compound	symmetry	case	functional	remark	result
Ca2La3Ir2	C2/m, #12	-	vdW-DF2	doubtful: it includes the strain energy of another functional's geometry	enthalpy of formation -0.60 eV per atom
EuZnCuGa2	I212121	-	PET-OMat-S (machine-learned potential)	-	volume 19.1 Å³ per atom
chalcopyrite silver aluminium diselenide	-	Ti substitutional on Al, 1 in 10	r2SCAN	-	substitutional energy 0.03 eV
TiNi2Al	Fm-3m	(110) surface, 8.2 Å film	MEAM (force field)	-	specific surface energy 2.00 J/m²